- HfSe3Tl2(10-1) slab [P21/m], top layer Tl, then Se, from the bulk band edges: DFT-HSE06 ionization energy 4.51 eV
- Ba2O6PtZr [Fm-3m], Pt-on-Ba antisite (PtBa): DFT-HSE06 (remark: further charges may be stable) ε(2+/+) − Ev 0.17 eV, Ec − ε(2+/+) 3.14 eV, ε(+/0) − Ev 0.46 eV, Ec − ε(+/0) 2.85 eV
- MgSi0.25Ge0.75P2 [I-42d], random alloy: DFT-HSE06 energy gap Eg from the VBM to the CB valley at k ≈ (0.1, 0, 1) 2.25 eV
- Al2P4S13 [P-1]: r²SCAN+rVV10 nearest-neighbour P–S distance 1.99 Å, nearest-neighbour Al–S distance 2.36 Å
- La5Al3 [I4/mcm], neutral Al vacancy, site 8h at 0.16 0.66 0, Al-rich: DFT-r2SCAN unrelaxed defect formation energy 1.85 eV, net magnetic moment change Δμ 0.2 μB
- CdSe2Zn [Pmn21], Se-on-Cd antisite (SeCd): r²SCAN+rVV10 with HSE06 band edges (remark: further charges may be stable) no. of unpaired e⁻ (charge +2) 0.00, no. of unpaired e⁻ (charge +1) 1, no. of unpaired e⁻ (charge 0) 0.00, no. of unpaired e⁻ (charge -2) 0.00
- SSe3Ta2 [P-1]: r²SCAN+rVV10 theoretical electronic band gap 0.00 eV
- La3Ni3Si7(001) slab [Amm2], top layer half a plane of La, then Ni and, on the other side, top layer half a plane of La, then Si and 2 Si: DFT-r2SCAN average surface energy 1.57 J/m^2, isotropic part of the mean tensile surface stress 0.6 N/m
- 2H-barium nickel trioxide [P63/mmc], Ba-on-Ni antisite (BaNi): r²SCAN with HSE06 band edges zero-phonon transition energy for hole capture by the q = 0 defect 1.69 eV, lattice relaxation energy for hole capture by the 0 charge state 0.58 eV, avg. phonon energy (h⁺ capture at q = 0) 41 meV, HR factor S, lower limit (h⁺ capture, charge state 0) 14.3, classical hole capture barrier from the configuration coordinate diagram (initial charge 0) 0.52 eV, emission peak energy for radiative hole capture in charge state 0 1.10 eV
- Ba2Si3O8 [P21/c], interstitial Ba: r²SCAN with HSE06 band edges (remark: further charges may be stable) no. of unpaired e⁻ (charge +2) 0.00, no. of unpaired e⁻ (charge +1) 1
- InGaAs2 [P-4m2], N migration by the interstitial mechanism, ordered zinc-blende, charge 0, unpaired electrons: 1: DFT-r2SCAN (remark: In r2SCAN, at the highest saddle, a mostly filled level lies 0.45 eV above the host's conduction edge, so with that method's gap the defect may not hold this charge there) E_mig within the (0 0 1) plane 0.80 eV, three-dimensional diffusion barrier (upper limit) 1.72 eV
- Au2BaSe4Si(010) slab [I222], top layer 2 Se, then BaAu2Si: r²SCAN+rVV10 direction-averaged surface stress (tensile positive) 0.7 N/m
- Rb2UO2Cl4·2H2O(001) slab [P-1], top layer OH, then ClH, from the bulk band edges: DFT-HSE06 CBM depth below vacuum 4.22 eV
- Ti3ZnC [Pm-3m], (110) surface, ending in TiZnC over 2 Ti: DFT-r2SCAN electron work function 3.70 eV
- Nb2O11Sr6 [P1]: DFT-r2SCAN mean atomic volume 15.4 Å^3/atom
- Pd2RuTa(111) slab [P4/mmm], top layer Pd2RuTa, then Pd2RuTa: DFT-r2SCAN electron work function 4.96 eV
- Mg6O8Zr [Fm-3m], interstitial Zr (Zr(i)): DFT-HSE06 (remark: further charges may be stable; The perfect crystal gains by a distortion that a defect or a carrier set off in another calculation, so it is probably unstable at 0 K, and these numbers are for the undistorted form) ε(4+/3+) − Ev 4.17 eV, Ec − ε(4+/3+) 2.04 eV, ε(3+/2+) − Ev 4.84 eV, Ec − ε(3+/2+) 1.37 eV, ε(2+/+) − Ev 5.42 eV, Ec − ε(2+/+) 0.79 eV
- zinc blende cuprous chloride(100) slab [F-43m], top layer half a plane of Cu, then Cl, from the bulk band edges: DFT-r2SCAN ionization energy 4.76 eV
- Mn7Pd9 [I4/mmm], dilute Ru solute: DFT-r2SCAN (remark: it replaces Pd; with a chemical potential of -0.35 eV for the replaced atom) E_sol relative to the pure solute element 1.03 eV
- α-Bi2O3 [P21/c], C on O's site, site 4e at 0.28 0.2 0.21: r²SCAN with HSE06 band edges (remark: further charges may be stable) zero-phonon line for electron capture in charge state -1 1.69 eV, reorganization energy for electron capture by the q = -1 defect 0.69 eV, average phonon energy ⟨ħω⟩ for electron trapping at a defect of charge -1 38 meV, lower limit of the Huang-Rhys parameter for electron capture at q = -1 18.0, classical activation energy for non-radiative electron capture by a centre of charge -1 0.36 eV, Eem (radiative e⁻ capture, initial charge -1) 1.00 eV
- NiAs-type magnesium telluride(10-12) slab, top layer Te, then 2 Mg, from the bulk band edges: r²SCAN+rVV10 ionization energy 5.14 eV
- F2O3WZn [Cmcm], small electron polaron: DFT-r2SCAN polaron self-trapping energy 0.40 eV, level position below the CBM 1.21 eV, lattice distortion energy 0.81 eV, barrier height for site-to-site hopping 0.04 eV
- Sr0.125Ca0.875V3O7 [Pnma], random substitutional alloy: r²SCAN+U alloy formation energy relative to the end members 1.3 meV/atom, mixing enthalpy interaction parameter 0.126 eV per shared site, net spin magnetic moment per atom 0.00 Bohr magnetons per atom, ρ 3.58 g/cc, unit-cell volume increase over the Vegard value -0.2 %
- buergerite (Al6B3FFe3NaO30Si6), F vacancy hopping, ion charge: -1, path: the easiest: r²SCAN+U on a learned potential's paths migration energy 5.59 eV